Relaxed structures from a DFT study of an ordered monolayer of the silanetriol C12H25F3O3Si (O-H* + R-Si(OH)3 → O-Si(OH)2R* + H2O, R = 12,12,12-trifluorododecyl) on 4H-SiC(0001), with one OH on each top Si atom

They can include metastable forms, forms that only their symmetry keeps from distorting, and reference structures, such as a clean host or a free molecule. Many lattices were held, and may come from another functional. Learned potentials proposed many of the starting structures, and made any amorphous part.

A slab (44 C, 6 F, 56 H, 9 O and 22 Si atoms), relaxed in rev-vdW-DF2 with the first 15 atoms held:
137
Lattice="-5.3259 -6.1498 0 2.663 -4.6124 0 0 0 48" pbc="T T F"
H -2.663 -7.687 1
H 0 -6.149 1
H -2.663 -4.612 1
H 0 -3.075 1
H 0 0 1
C -2.663 -7.687 2.098
C 0 -6.15 2.098
C -2.663 -4.612 2.098
C 0 -3.075 2.098
C 0 0 2.098
Si -1.775 -9.225 2.729
Si -1.775 -6.15 2.729
Si 0.888 -4.612 2.729
Si -1.775 -3.075 2.729
Si 0.888 -1.538 2.729
C -1.774 -9.226 4.624
C -1.776 -6.151 4.626
C 0.886 -4.613 4.623
C -1.774 -3.071 4.626
C 0.887 -1.54 4.628
Si -2.662 -7.691 5.259
Si -0.003 -6.147 5.263
Si -2.659 -4.609 5.254
Si 2.66 -4.613 5.255
Si 0 -3.079 5.263
C -2.657 -4.604 7.142
C 2.658 -4.614 7.143
C -2.662 -7.691 7.152
C -0.004 -6.145 7.16
C 0 -3.084 7.16
Si -0.883 -7.688 7.789
Si -3.55 -6.138 7.759
Si -0.896 -4.611 7.819
Si 1.774 -3.081 7.8
Si -0.885 -1.546 7.786
C -3.55 -6.129 9.625
C -3.543 -9.23 9.719
C -0.878 -7.683 9.698
C -0.884 -1.555 9.673
C -0.905 -4.61 9.752
Si -2.661 -7.651 10.237
Si -5.306 -6.182 10.28
Si 0.016 -6.151 10.298
Si -2.705 -4.615 10.358
Si 0.007 -3.073 10.37
O -2.722 -7.391 11.89
O -5.146 -6.424 11.898
O 0.034 -6.231 11.977
O -2.955 -4.586 12.014
O 0.014 -3.129 12.004
H -3.628 -6.945 12.073
H 0.385 -5.46 12.5
H -2.828 -10.278 12.617
H -2.919 -8.522 12.893
H -1.921 -2.616 13.081
H -1.533 -6.467 13.18
O -3.236 -9.329 13.398
Si -2.645 -4.612 13.639
Si 0.393 -3.178 13.663
O -1.636 -3.263 13.802
O -1.82 -5.997 14.002
O 0.485 -4.744 14.22
H 0.001 -0.857 14.422
H -0.334 -5.24 14.456
C 0.357 -1.772 14.919
H -1.939 -9.767 15.049
H -1.622 -8.041 14.995
C -3.801 -4.414 15.065
H -3.913 -7.747 15.194
H -1.548 -1.97 15.927
C -0.48 -1.968 16.194
C -3.054 -4.516 16.417
H -2.014 -4.152 16.369
H -3 -5.575 16.727
H -0.266 -2.954 16.651
H 2.504 -4.511 16.751
H -1.092 -7.234 17.148
H -2.246 -8.549 17.344
C -0.237 -0.881 17.251
C -1.17 -8.301 17.439
H -4.585 -7.206 17.743
H 0.424 -4.94 17.85
C 1.318 -5.41 18.308
H 1.008 -6.428 18.602
C -0.776 -8.442 18.906
H -2.364 -3.607 19.046
H -3.577 -4.875 19.24
H -3.028 -9.889 19.274
H -1.52 -6.469 19.352
H -2.699 -7.752 19.596
C 1.728 -4.638 19.565
C -1.631 -7.497 19.749
H 0.053 -3.335 19.994
H -0.23 -0.651 20.151
H -0.2 -5.008 20.5
C 0.559 -4.206 20.458
C -1.341 -7.484 21.246
H -0.302 -7.144 21.426
H -1.4 -8.513 21.649
H -2.28 -5.563 21.555
H -3.354 -6.939 21.816
H -3.445 -9.351 21.856
C 0.989 -3.855 21.886
C -2.32 -6.579 21.993
H -0.294 -2.167 22.307
H 1.314 -4.785 22.395
H -1.05 -3.734 22.616
C -0.1 -3.176 22.72
C -2.069 -6.492 23.495
H -1.041 -6.118 23.678
H -3.012 -4.57 23.795
H -2.106 -7.508 23.934
H -4.1 -5.948 24.013
C -3.07 -5.592 24.218
C 0.257 -3.069 24.205
H 1.27 -2.632 24.313
H 0.318 -4.086 24.636
H -0.717 -1.19 24.652
H -1.765 -2.605 24.829
C -0.74 -2.234 25.013
C -2.832 -5.54 25.724
H -1.796 -5.219 25.924
H -0.971 -8.168 26.138
H -2.923 -6.556 26.15
H -2.183 -9.469 26.185
C -3.805 -4.601 26.434
C -0.449 -2.269 26.518
H 0.588 -1.96 26.736
H -0.574 -3.284 26.924
F 1.481 -4.651 26.97
F -0.016 -6.243 27.117
C 1.32 -5.978 27.322
C -3.689 -4.66 27.937
F -3.924 -5.918 28.423
F -2.439 -4.304 28.375
F -1.917 -8.433 28.543
F -1.119 -1.452 28.652

A slab (44 C, 6 F, 56 H, 9 O and 22 Si atoms), relaxed in rev-vdW-DF2 with the first 15 atoms held:
137
Lattice="-5.3259 -6.1498 0 2.663 -4.6124 0 0 0 48" pbc="T T F"
H -2.663 -7.687 1
H 0 -6.149 1
H -2.663 -4.612 1
H 0 -3.075 1
H 0 0 1
C -2.663 -7.687 2.098
C 0 -6.15 2.098
C -2.663 -4.612 2.098
C 0 -3.075 2.098
C 0 0 2.098
Si -1.775 -9.225 2.729
Si -1.775 -6.15 2.729
Si 0.888 -4.612 2.729
Si -1.775 -3.075 2.729
Si 0.888 -1.538 2.729
C -1.773 -9.228 4.625
C -1.774 -6.145 4.626
C 0.885 -4.613 4.627
C -1.777 -3.073 4.626
C 0.889 -1.541 4.626
Si -2.656 -7.687 5.249
Si 0 -6.15 5.265
Si -2.662 -4.608 5.264
Si -0.005 -3.076 5.263
Si -0.002 -0.006 5.254
C -2.651 -7.684 7.131
C -0.006 -0.007 7.142
C 0.001 -6.152 7.163
C -2.661 -4.605 7.163
C -0.008 -3.078 7.159
Si -3.546 -9.213 7.755
Si -0.888 -7.678 7.817
Si -3.55 -6.157 7.76
Si -0.884 -4.626 7.812
Si -0.895 -1.541 7.81
C -3.539 -9.203 9.623
C -3.548 -6.16 9.636
C -0.887 -7.676 9.745
C -0.881 -4.639 9.73
C -0.886 -1.541 9.738
Si -2.649 -10.73 10.221
Si -2.683 -7.674 10.325
Si -2.669 -4.635 10.269
Si 0.035 -3.097 10.276
Si 0.02 -6.163 10.448
O -2.574 -10.458 11.879
O -2.727 -4.791 11.923
O 0.331 -3.243 11.879
O -2.805 -7.597 11.967
O 0.094 -6.2 12.115
H -3.624 -5.1 12.214
H 1.916 -3.82 12.171
H -0.356 -3.429 12.609
H -0.112 -0.756 13.007
H -2.029 -4.108 13.138
Si -2.844 -7.673 13.608
Si 0.708 -6.531 13.652
O -1.439 -3.514 13.693
O -0.432 -1.291 13.78
O -1.258 -7.924 14
O -3.61 -9.011 14.192
H 0.753 -2.624 14.222
H -4.371 -5.804 14.281
H -2.657 -5.399 14.459
C -3.398 -6.198 14.587
H -1.104 -8.347 14.864
H 0.273 -4.626 14.977
H -1.104 -5.685 15.192
C -0.015 -5.674 15.153
C -3.487 -6.559 16.08
H -4.173 -7.413 16.223
H -2.336 -9.708 16.534
H -2.503 -6.888 16.472
C 0.507 -6.044 16.556
H -1.051 -1.483 16.574
H -3.333 -4.496 16.714
H 0.142 -7.043 16.867
C -3.991 -5.374 16.898
H -1.074 -4.815 17.348
H 0.49 -4.012 17.283
C 0.005 -4.975 17.543
C -4.036 -5.621 18.403
H -4.616 -6.542 18.609
H -3.023 -8.896 18.783
H -3.012 -5.815 18.781
H -1.435 -8.131 18.886
C 0.177 -5.239 19.04
C -1.989 -9.055 19.149
H -0.305 -6.2 19.308
H 1.248 -5.353 19.297
H -1.5 -3.979 19.555
H 0.057 -3.154 19.612
C -0.444 -4.108 19.87
C -2.007 -9.206 20.667
H -2.538 -10.14 20.942
H -3.707 -7.91 20.981
H -3.634 -4.714 21.04
H -2.148 -7.086 21.052
C -2.67 -8.016 21.356
C -0.405 -4.305 21.387
H -0.906 -5.258 21.648
H 0.644 -4.415 21.725
H -2.115 -3.041 21.794
H -0.565 -2.205 21.898
C -1.073 -3.157 22.151
C -2.689 -8.106 22.879
H -4.437 -6.869 23.143
H -3.187 -9.047 23.187
H -2.915 -5.98 23.195
H -1.65 -8.172 23.256
C -3.399 -6.92 23.526
C -1.078 -3.342 23.671
H -1.59 -4.292 23.921
H -0.037 -3.461 24.033
H -0.116 -6.666 24.054
H 1.444 -5.861 24.203
C -1.747 -2.195 24.433
C -3.427 -6.968 25.053
H -2.642 -10.519 25.291
H -3.887 -4.844 25.264
H -3.852 -7.928 25.396
H -2.398 -6.927 25.456
C -4.257 -5.819 25.624
C -1.783 -2.425 25.945
H -2.354 -3.344 26.164
H -0.72 -5.587 26.293
H -0.762 -2.605 26.325
C 0.26 -5.868 26.714
H 0.9 -4.973 26.677
C -4.268 -5.755 27.132
F -2.558 -9.491 27.579
F -3.067 -5.338 27.628
F -4.539 -6.965 27.7
C 0.023 -6.18 28.176
F -0.935 -7.146 28.333
F -1.517 -2.026 28.8
F -0.399 -5.075 28.855

A slab (44 C, 6 F, 56 H, 9 O and 22 Si atoms), relaxed in rev-vdW-DF2 with the first 15 atoms held:
137
Lattice="-5.3259 -6.1498 0 2.663 -4.6124 0 0 0 48" pbc="T T F"
H -2.663 -7.687 1
H 0 -6.149 1
H -2.663 -4.612 1
H 0 -3.075 1
H 0 0 1
C -2.663 -7.687 2.098
C 0 -6.15 2.098
C -2.663 -4.612 2.098
C 0 -3.075 2.098
C 0 0 2.098
Si -1.775 -9.225 2.729
Si -1.775 -6.15 2.729
Si 0.888 -4.612 2.729
Si -1.775 -3.075 2.729
Si 0.888 -1.538 2.729
C -1.774 -9.224 4.63
C -1.775 -6.148 4.624
C 0.889 -4.615 4.624
C -1.778 -3.074 4.626
C 0.888 -1.54 4.625
Si -2.663 -7.684 5.259
Si -5.323 -6.152 5.259
Si -0.002 -6.148 5.263
Si -2.66 -4.614 5.263
Si -0.002 -3.08 5.253
C -0.003 -3.084 7.137
C -2.663 -7.68 7.151
C -0.004 -6.147 7.159
C -2.657 -4.613 7.159
C 0.001 -0.004 7.152
Si -0.885 -7.693 7.79
Si -3.55 -6.141 7.802
Si -0.886 -4.607 7.818
Si 1.768 -3.069 7.767
Si -0.885 -1.555 7.778
C -3.554 -9.212 9.643
C -0.886 -7.697 9.683
C -3.557 -6.133 9.727
C -0.881 -4.605 9.748
C -0.882 -1.57 9.666
Si 2.626 -4.612 10.22
Si -2.659 -7.69 10.282
Si 0.008 -6.174 10.283
Si -2.663 -4.594 10.381
Si 0.043 -3.07 10.371
O -2.541 -7.727 11.916
O 0.195 -6.197 11.937
O 2.367 -4.674 11.865
O -2.65 -4.514 12.032
O 0.215 -3.051 12.026
H 1.542 -5.195 12.084
H -3.176 -7.234 12.497
H -0.619 -6.229 12.568
H -4.742 -6.047 12.978
H -1.446 -2.005 13.363
O -3.988 -6.153 13.645
Si -2.773 -5.072 13.591
Si 0.507 -2.92 13.662
O -1.455 -6.047 13.836
O -0.764 -1.935 14.079
H -2.607 -7.978 14.179
H -0.731 -5.452 14.237
O 0.295 -4.42 14.392
H 1.118 -4.946 14.55
C -3.328 -8.613 14.683
H -2.803 -9.553 14.912
H -0.905 -7.741 14.897
C -2.794 -3.891 15.024
H -1.853 -3.333 15.033
H -4.549 -7.196 15.813
C -3.756 -7.936 16.005
H -2.891 -7.345 16.353
C -2.935 -4.53 16.416
H -3.87 -5.109 16.501
H -2.108 -5.241 16.606
H 0.285 -3.325 16.895
H -1.042 -7.304 17.229
C 1.139 -2.679 17.174
H -1.964 -2.878 17.426
H -3.359 -9.51 17.455
C -2.922 -3.432 17.482
H -0.159 -1.231 18.117
C 0.772 -1.782 18.362
H -3.771 -7.153 18.457
H -1.355 -9.209 18.948
C -3.151 -3.908 18.916
H -2.278 -4.491 19.268
H -1.661 -6.817 19.513
H 0.076 -6.604 19.743
H -0.187 -3.21 19.708
C 0.612 -2.443 19.733
C -0.745 -7.34 19.852
H 1.548 -2.975 19.999
H -0.667 -0.9 20.541
H -4.267 -6.727 20.711
C 0.299 -1.382 20.792
C -0.895 -7.702 21.327
H -1.686 -8.47 21.446
H -2.621 -3.553 21.693
H -2.207 -6.066 21.851
H -0.486 -5.685 21.983
C -1.233 -6.48 22.18
C 0.255 -1.852 22.247
H -0.501 -2.652 22.368
H 1.23 -2.3 22.524
H 1.607 -4.882 22.919
H -4.664 -6.02 23
C -0.065 -0.686 23.188
C -1.281 -6.756 23.68
H -2.025 -7.55 23.891
H -0.303 -7.157 24.009
H -2.61 -5.126 24.193
H -0.893 -4.709 24.255
C -1.618 -5.511 24.5
C -0.051 -1.017 24.681
H -0.78 -1.824 24.895
H -4.385 -7.565 24.968
H 1.285 -4.019 25.25
H -2.325 -9.743 25.284
C 2.285 -4.399 25.531
C -1.609 -5.767 26.006
H -2.351 -6.544 26.257
H -0.625 -6.171 26.305
H -2.899 -4.099 26.569
H -1.161 -3.713 26.565
C -1.899 -4.496 26.803
C 2.328 -4.67 27.036
H 1.594 -5.437 27.334
H -4.67 -6.569 27.35
F -2.397 -8.574 27.61
F 0.794 -2.911 27.573
C -3.291 -9.594 27.86
C -1.848 -4.7 28.298
F -2.807 -5.579 28.732
F -0.646 -5.211 28.712
F -2.042 -3.529 28.971
F 2.067 -3.685 29.19

A slab (20 C, 10 H, 5 O and 20 Si atoms), relaxed in rev-vdW-DF2 with the first 15 atoms held:
55
Lattice="-5.3259 -6.1498 0 2.663 -4.6124 0 0 0 48" pbc="T T F"
H -2.663 -7.687 1
H 0 -6.149 1
H -2.663 -4.612 1
H 0 -3.075 1
H 0 0 1
C -2.663 -7.687 2.098
C 0 -6.15 2.098
C -2.663 -4.612 2.098
C 0 -3.075 2.098
C 0 0 2.098
Si -1.775 -9.225 2.729
Si -1.775 -6.15 2.729
Si 0.888 -4.612 2.729
Si -1.775 -3.075 2.729
Si 0.888 -1.538 2.729
C -1.775 -9.225 4.624
C -1.775 -6.15 4.625
C 0.888 -4.613 4.624
C -1.775 -3.075 4.624
C 0.888 -1.538 4.625
Si -2.663 -7.688 5.259
Si 0 -6.15 5.259
Si -2.663 -4.613 5.259
Si 0 -3.076 5.259
Si 0.001 0 5.259
C -5.325 -6.149 7.15
C -0.001 -3.076 7.149
C -2.664 -7.688 7.151
C 0.001 -6.15 7.15
C -2.664 -4.612 7.15
Si -0.888 -7.686 7.791
Si -3.55 -6.15 7.792
Si -0.89 -4.614 7.79
Si 1.773 -3.077 7.789
Si -0.886 -1.537 7.79
C -0.891 -7.679 9.691
C -3.551 -6.144 9.694
C -0.893 -4.609 9.69
C 1.771 -3.071 9.689
C -0.886 -1.531 9.69
Si -2.666 -10.754 10.31
Si -2.668 -7.679 10.302
Si -0.002 -6.14 10.308
Si -2.667 -4.599 10.315
Si -0.005 -3.069 10.305
O -2.617 -7.747 11.974
O 0.032 -6.183 11.977
O -5.304 -6.143 11.978
O -2.652 -4.557 11.977
O 0.036 -3.1 11.975
H -2.885 -9.894 12.377
H -3.214 -7.119 12.433
H -0.047 -5.3 12.396
H -3.281 -3.913 12.368
H -0.73 -2.644 12.39

A slab (24 C, 3 F, 29 H, 5 O and 13 Si atoms), relaxed in rev-vdW-DF2 with the first 9 atoms held:
74
Lattice="-2.663 -4.6124 0 2.663 -4.6124 0 0 0 48" pbc="T T F"
H 0 -6.149 1
H 0 -3.075 1
H 0 0 1
C 0 -6.15 2.098
C 0 -3.075 2.098
C 0 0 2.098
Si 0.888 -4.612 2.729
Si -1.775 -3.075 2.729
Si 0.888 -1.538 2.729
C 0.887 -4.613 4.625
C -1.775 -3.075 4.626
C 0.887 -1.537 4.625
Si -0.001 -6.151 5.26
Si 2.661 -4.611 5.257
Si 0.002 -3.075 5.26
C 2.66 -4.611 7.147
C -0.001 -6.151 7.154
C 0.003 -3.075 7.155
Si -0.883 -7.69 7.8
Si -0.895 -4.611 7.785
Si -0.886 -1.536 7.788
C -0.881 -7.692 9.719
C 1.774 -6.148 9.685
C -0.902 -4.607 9.676
Si -0.005 -6.134 10.285
Si -0.004 -3.074 10.294
Si -0.001 -0.017 10.345
O 0.104 -3.164 11.94
O 0 -6.038 11.958
O -0.011 -0.106 11.989
H 0.184 -5.12 12.285
H -0.682 -3.066 12.542
H 0.46 -6.942 13.205
Si -0.008 -9.085 13.628
O 0.84 -7.661 13.8
H 0.626 -3.557 14.082
H -1.041 -6.22 14.197
O 1.11 -4.394 14.202
C -1.89 -5.753 14.707
H 0.001 -1.913 14.88
H -0.802 -4.298 15.916
H 0.213 -6.62 16.1
C -1.408 -5.207 16.068
H -2.274 -4.905 16.686
C -0.549 -6.238 16.805
H -1.171 -7.112 17.086
H 0.74 -4.783 17.737
H -0.838 -2.443 17.891
C 0.164 -5.683 18.036
C 1.119 -6.697 18.665
H -0.571 -5.338 18.788
H 0.549 -7.591 18.987
H -0.19 -0.635 19.525
H 0.924 -2.889 19.664
C -0.752 -1.533 19.85
C 0.221 -2.547 20.448
H 1.211 -5.795 20.634
H -0.34 -3.451 20.76
H -1.089 -5.718 21.326
H 0.028 -7.964 21.454
C 1.009 -2.006 21.641
C -0.686 -7.64 22.236
H 0.306 -1.664 22.423
H 1.418 -3.939 22.525
H 0.632 -6.199 23.181
H -0.826 -3.781 23.223
C 0.081 -7.119 23.452
C -1.6 -3.556 23.975
H -2.124 -4.498 24.204
H -0.624 -6.843 24.252
F -0.26 -1.926 25.112
C -0.89 -3.148 25.239
F 0.087 -4.048 25.577
F -1.729 -3.04 26.303

A slab (24 C, 3 F, 29 H, 5 O and 13 Si atoms), relaxed in rev-vdW-DF2 with the first 9 atoms held:
74
Lattice="-2.663 -4.6124 0 2.663 -4.6124 0 0 0 48" pbc="T T F"
H 0 -6.149 1
H 0 -3.075 1
H 0 0 1
C 0 -6.15 2.098
C 0 -3.075 2.098
C 0 0 2.098
Si 0.888 -4.612 2.729
Si -1.775 -3.075 2.729
Si 0.888 -1.538 2.729
C 0.887 -4.612 4.626
C -1.775 -3.076 4.625
C 0.887 -1.537 4.626
Si 0.001 -6.151 5.257
Si 2.661 -4.612 5.26
Si 0 -3.073 5.262
C 0.002 -6.152 7.147
C 2.66 -4.612 7.152
C -0.001 -3.073 7.157
Si -0.885 -7.684 7.794
Si 1.771 -6.146 7.799
Si -0.888 -4.62 7.782
C -0.883 -7.681 9.701
C 1.771 -6.145 9.712
C -0.887 -4.625 9.668
Si -0.005 -6.146 10.345
Si -2.652 -4.606 10.31
Si 0 -3.087 10.271
O -0.015 -3.215 11.938
O -0.04 -6.122 11.992
O -2.435 -4.595 11.953
H -0.766 -3.819 12.189
H 2.298 -4.165 12.63
H -0.443 -2.005 13.133
Si 0.089 -6.298 13.631
O -0.962 -1.778 13.949
O -0.6 -7.77 14.028
H -0.641 -4.017 14.268
H 1.124 -3.116 14.294
C -0.668 -5.013 14.735
H -1.746 -5.22 14.854
H 1.119 -4.875 15.988
C 0.022 -4.921 16.116
H -0.365 -2.799 16.218
H -0.177 -5.835 16.708
C -0.437 -3.678 16.887
H -1.515 -3.768 17.134
H 1.449 -3.382 17.896
H 0.1 -1.253 18.024
C 0.37 -3.391 18.153
C -0.001 -2.05 18.787
H 0.24 -4.209 18.888
H -1.074 -2.058 19.069
H -0.749 -6.293 19.719
H -2.093 -4.159 19.824
C 0.844 -1.685 20.006
C -2.187 -4.939 20.604
H 0.743 -2.47 20.78
H 2.068 -4.944 20.891
H -0.271 -4.532 21.523
H 1.038 -7.029 21.628
C -1.34 -4.552 21.816
C -1.726 -3.197 22.408
H -1.425 -5.334 22.593
H -0.138 -7.819 22.681
H 1.573 -5.259 23.401
H 0.173 -2.812 23.382
C -0.903 -2.807 23.636
C 1.361 -6.037 24.153
H 0.283 -6 24.374
H -1.043 -3.553 24.435
F -1.884 -5.72 25.298
C 2.069 -5.636 25.421
F 1.794 -4.337 25.76
F -0.935 -1.802 26.482

A slab (24 C, 3 F, 29 H, 5 O and 13 Si atoms), relaxed in rev-vdW-DF2 with the first 9 atoms held:
74
Lattice="-2.663 -4.6124 0 2.663 -4.6124 0 0 0 48" pbc="T T F"
H 0 -6.149 1
H 0 -3.075 1
H 0 0 1
C 0 -6.15 2.098
C 0 -3.075 2.098
C 0 0 2.098
Si 0.888 -4.612 2.729
Si -1.775 -3.075 2.729
Si 0.888 -1.538 2.729
C 0.887 -4.612 4.626
C -1.776 -3.075 4.626
C 0.888 -1.538 4.625
Si 0 -6.15 5.261
Si -0.001 -3.074 5.26
Si -0.001 -0.002 5.257
C 0 -0.004 7.147
C -0.001 -6.151 7.157
C -0.001 -3.074 7.155
Si 1.775 -6.147 7.797
Si -0.892 -4.61 7.79
Si 1.778 -3.084 7.789
C -0.891 -4.609 9.689
C 1.784 -3.091 9.686
C -0.885 -1.534 9.708
Si -0.002 -6.151 10.279
Si 0.013 -3.079 10.292
Si -2.653 -4.619 10.356
O -0.087 -6.182 11.946
O 0.199 -3.021 11.945
O -2.595 -4.691 12
H -0.981 -6.543 12.194
H -0.59 -2.977 12.568
H 0.648 -6.852 13.432
H 0.644 -4.02 13.512
Si -2.524 -4.453 13.648
O -1.62 -3.054 13.833
O 1.261 -4.352 14.196
H -0.694 -5.941 14.271
C -1.664 -5.691 14.715
H 0.409 -2.007 14.767
C -1.357 -5.18 16.141
H -0.826 -4.213 16.081
H 0.357 -6.478 16.206
H -2.293 -4.996 16.701
C -0.468 -6.185 16.882
H -1.04 -7.113 17.083
H 0.685 -4.711 17.955
H -0.804 -2.345 18.044
C 0.144 -5.653 18.177
C 1.117 -6.651 18.807
H -0.649 -5.385 18.903
H 0.571 -7.576 19.081
H -0.26 -0.579 19.75
H 0.895 -2.825 19.84
C -0.806 -1.502 20.031
C 0.179 -2.51 20.623
H 1.128 -5.808 20.807
H -0.368 -3.429 20.913
H -1.155 -5.678 21.533
H -0.018 -7.918 21.634
C 0.951 -1.977 21.831
C -0.737 -7.609 22.418
H 0.239 -1.653 22.613
H 1.374 -3.917 22.695
H 0.565 -6.168 23.384
H -0.872 -3.74 23.396
C 0.024 -7.097 23.642
C -1.647 -3.531 24.152
H -0.684 -6.837 24.445
H -2.162 -4.48 24.369
F -0.32 -1.905 25.309
C -0.936 -3.135 25.419
F 0.049 -4.03 25.743
F 0.888 -7.664 26.487

A slab (52 C, 6 F, 60 H, 11 O and 30 Si atoms), relaxed in rev-vdW-DF2 with the first 21 atoms held:
159
Lattice="-7.9889 -7.6873 0 2.663 -4.6124 0 0 0 48" pbc="T T F"
H -5.326 -9.224 1
H -2.663 -7.687 1
H -5.326 -6.15 1
H 0 -6.149 1
H -2.663 -4.612 1
H 0 -3.075 1
H 0 0 1
C -5.326 -9.225 2.098
C -2.663 -7.687 2.098
C -5.326 -6.15 2.098
C 0 -6.15 2.098
C -2.663 -4.612 2.098
C 0 -3.075 2.098
C 0 0 2.098
Si -4.438 -10.762 2.729
Si -4.438 -7.687 2.729
Si -1.775 -6.15 2.729
Si -4.438 -4.612 2.729
Si 0.888 -4.612 2.729
Si -1.775 -3.075 2.729
Si 0.888 -1.538 2.729
C -4.437 -10.761 4.628
C -4.437 -7.685 4.624
C -1.775 -6.151 4.624
C -4.439 -4.612 4.629
C 0.889 -4.613 4.626
C -1.777 -3.076 4.624
C 0.886 -1.538 4.623
Si -5.328 -9.22 5.255
Si -7.986 -7.687 5.26
Si -2.663 -7.685 5.262
Si -5.324 -6.151 5.265
Si -0.001 -6.151 5.259
Si -2.662 -4.615 5.259
Si -0.002 -3.077 5.255
C -5.332 -9.216 7.142
C -2.66 -4.617 7.15
C -0.003 -3.078 7.144
C -7.987 -7.685 7.153
C -2.663 -7.685 7.156
C -5.323 -6.151 7.164
C -0.002 -6.153 7.151
Si -6.215 -10.752 7.773
Si -3.561 -9.225 7.781
Si -6.214 -7.686 7.807
Si -0.883 -7.698 7.791
Si -3.543 -6.144 7.807
Si -0.889 -4.616 7.794
Si -0.889 -1.54 7.782
C -6.219 -10.74 9.654
C -3.573 -9.224 9.662
C -6.221 -7.681 9.74
C -0.884 -7.707 9.686
C -3.542 -6.14 9.728
C -0.886 -4.614 9.701
C -0.892 -1.536 9.68
Si -5.332 -9.228 10.344
Si -2.669 -7.708 10.279
Si -0.01 -6.162 10.294
Si -5.335 -6.126 10.304
Si 2.631 -4.589 10.277
Si 0.003 -3.068 10.286
Si -2.644 -4.606 10.372
O -2.727 -7.956 11.907
O 2.458 -4.49 11.94
O 0.05 -3.224 11.933
O -5.36 -9.265 11.988
O -0.065 -6.209 11.958
O -5.368 -5.967 11.968
O -2.585 -4.509 12.036
H -2.743 -9.604 12.212
H 1.56 -4.101 12.156
H -2.567 -2.509 12.284
H -2.624 -7.247 12.613
H 0.223 -2.502 12.613
H 0.249 -0.742 13.149
H -5.272 -6.889 13.205
Si -5.645 -9.036 13.608
Si -2.431 -4.796 13.677
O 0.684 -1.425 13.752
O -2.692 -6.431 13.933
H 0.004 -4.882 13.878
O -5.084 -7.526 13.972
H -1.44 -7.792 14.232
H -3.605 -6.803 14.151
H -4.903 -11.245 14.459
C -0.799 -4.471 14.509
O -3.622 -4.004 14.464
H -0.619 -3.385 14.591
C -5.014 -10.231 14.876
H -2.882 -9.805 14.934
H -5.856 -10.299 15.592
C -3.735 -9.837 15.627
H 1.357 -5.592 15.653
H -1.129 -6.159 15.863
C -0.736 -5.128 15.908
H -3.828 -8.812 16.031
H -6.262 -7.231 16.422
H -3.951 -6.332 16.432
C 0.694 -5.197 16.449
H -1.391 -4.586 16.616
H 1.064 -4.178 16.672
C -6.078 -6.196 16.768
C -4.637 -6.1 17.269
H 0.223 -2.019 17.256
H -2.247 -2.465 17.475
H -4.117 -10.636 17.608
H -4.402 -5.059 17.563
C 0.845 -6.078 17.688
H -2.287 -7.467 17.928
C -0.358 -1.623 18.114
H -4.707 -8.064 18.169
H 0.073 -0.627 18.33
C -4.347 -7.049 18.431
H 0.252 -5.664 18.527
H -6.114 -10.778 18.826
C -2.868 -7.131 18.808
H -2.485 -6.121 19.052
H -0.587 -3.532 19.111
H -4.939 -6.74 19.316
C -0.152 -2.535 19.323
H -3.238 -4.013 19.491
H -3.034 -9.072 19.744
C 1.321 -2.692 19.698
H -6.234 -9.378 19.893
C -2.611 -8.075 19.982
H -0.715 -2.136 20.189
C -1.138 -8.228 20.357
H -7.063 -7.208 20.373
H -0.701 -7.235 20.572
H 1.143 -4.598 20.712
H -3.172 -7.714 20.867
C 1.565 -3.594 20.908
C -4.94 -11.409 21.249
H -1.571 -5.176 21.167
H -4.032 -5.523 21.343
H -4.515 -10.399 21.414
C -3.601 -4.528 21.567
H 1.019 -3.202 21.786
H -5.292 -8.254 21.921
C -2.138 -4.691 21.981
H -1.686 -3.699 22.137
H 0.273 -0.991 22.325
H -4.18 -4.13 22.423
C -7.316 -7.662 22.477
C -5.811 -7.733 22.743
H -5.383 -6.719 22.817
F 0.26 -6.134 22.8
H -2.379 -6.542 23.127
C -2.006 -5.513 23.265
H -5.17 -11.858 23.356
C -0.587 -5.616 23.759
C -5.444 -8.441 24.02
F -6 -9.688 24.114
F -4.078 -8.614 24.119
H -2.591 -5.057 24.082
F -0.065 -4.404 24.113
F -0.478 -6.436 24.848
F -5.833 -7.751 25.131
